Computed values

B₂OSc₂ [P6₃/mmc, No. 194] / r2SCAN / incompressibility: 192 GPa
P63/mmc Co(0001) on P63mc PbI2(0001) [4H polytype] / r2SCAN+rVV10 / minimum interfacial distance: 2.68 angstrom / interface dipole barrier: 1.00 eV
P63/mcm Zr5Ge3(10-10) on Pnma SrZrO3(001) / r2SCAN+rVV10 / minimum interfacial distance: 2.02 angstrom / interface dipole barrier: 0.952 eV
4H-CdBr₂ (0001) [4H polytype]/triclinic In₄Sn₃O₁₂ (001) interface / r2SCAN+rVV10 with HSE06 band edges / valence band discontinuity ΔEv (positive if higher in CdBr₂): -0.100 eV / conduction band discontinuity ΔEc (positive if higher in CdBr₂): 1.01 eV
In2BrCl [Pmc21] / r2SCAN+rVV10 / cell volume per atom: 30 Å³ per atom
face-centered cubic Pt (110)/cubic Rb₂PtCl₆ (110) stack / r2SCAN+rVV10 / minimum interfacial distance: 2.29 angstrom / interface dipole barrier: 0.121 eV
C₂Ta₃Ti [P2₁/c, No. 14], non-spin-polarized / r2SCAN / ΔEf: -0.7 eV atom⁻¹
Bi₂Ca₄O₉ [R3̄c, No. 167] / r2SCAN / modulus of rigidity (G): 35 GPa / Young modulus: 92 GPa
Ti7BeB8C2 [P-3m1] / r2SCAN / cell volume per atom: 10 Å³ per atom
bilayer NbMoS₄ / r2SCAN+rVV10 / out-of-plane interlayer stiffness: 85.5 GPa/nm / interlayer shear force constant per unit area: 22.8 GPa/nm / interlayer gap between outermost atomic planes: 2.95 angstrom
cubic GaP (110)/orthorhombic InGaN₂ (100) [wurtzite (11-20)] interface / r2SCAN+rVV10 with HSE06 band edges / valence band discontinuity ΔEv (positive if higher in GaP): 0.285 eV / conduction band discontinuity ΔEc (positive if higher in GaP): 0.903 eV
tetragonal HfSiS (001) on a trigonal MgCl₂ (0001) substrate / r2SCAN+rVV10 with HSE06 band edges (remark: this method failed a lab check: a barrier's change between two metals on one substrate) / electron barrier height: 2.76 eV / hole barrier height: 4.24 eV